Calculations on Zr3NbMg2C2 [P3m1] with MACE-MPA-0 (machine-learned potential) yield an E_form of -0.44 eV atom⁻¹.
Calculations on PdTiNi2Ge2 [P-6m2] with GGA-PBEsol yield an E_form of -0.28 eV atom⁻¹.
With r²SCAN, we obtain for BaCaMnO4 [Fmm2] an E_form of -2.72 eV atom⁻¹.
With r²SCAN, we obtain for La2CuO4 [Cmce] (remark: doubtful: it includes the strain energy of another functional's geometry) an E_form of -2.89 eV atom⁻¹.
With r2SCAN+rVV10, we obtain for HfZr2TaTe8 [C2/m] an E_form of -0.85 eV atom⁻¹.
With r²SCAN, we obtain for Ti4CrN5 [I4/mmm] an E_form of -1.74 eV atom⁻¹.
Calculations on Zn7Al [Fm-3m] with r2SCAN+SOC yield an E_form of 0.04 eV atom⁻¹.
With HSE, we obtain for Ta2Pt9Ni [P4/mmm] (remark: doubtful) an E_form of -0.71 eV atom⁻¹.
Calculations on HfMgTi2Bi2 [I4mm] with vdW-DF-C09 yield an E_form of -0.15 eV atom⁻¹.
With HSE, we obtain for La2Rh4CuBi3 [P-4m2] an E_form of -0.68 eV atom⁻¹.
Calculations on Ta2W5 [C2/m] with r²SCAN yield an E_form of -0.09 eV atom⁻¹.
Calculations on Ti4Al [I4/mmm] with vdW-DF2 (remark: doubtful: it includes the strain energy of another functional's geometry) yield an E_form of -0.13 eV atom⁻¹.
With r²SCAN, we obtain for BaSrMg5Cd5 [Pmmm] an E_form of -0.23 eV atom⁻¹.
With HSE, we obtain for La6Co2Pd [P-31m] an E_form of -0.11 eV atom⁻¹.
Calculations on TiNb5NiPt [Pmm2] with BEEF-vdW (remark: doubtful: it includes the strain energy of another functional's geometry) yield an E_form of -0.27 eV atom⁻¹.
With r²SCAN, we obtain for CoAgCu2 [Pmm2] an E_form of 0.21 eV atom⁻¹.